DFT results

[rev-vdW-DF2] α-cristobalite SiO₂(101) slab bearing 4.9 single silanols (≡Si-OH) per square nanometer of surface, band of the antisymmetric Si-O stretch of OH bonded to Si (one mode per cell) at the reacting site before the step Si-O-H* + HfCl4 → Si-O-HfCl3* + HCl (earlier: SiCl4 binds at O-H and loses Cl as HCl, then H2O replaces the grafted group's Cl with OH, releasing HCl (three times)), computational cell 1.6 nm² in area (remark: such values missed their lab check in r2SCAN+rVV10): ω_harm = 951 cm⁻¹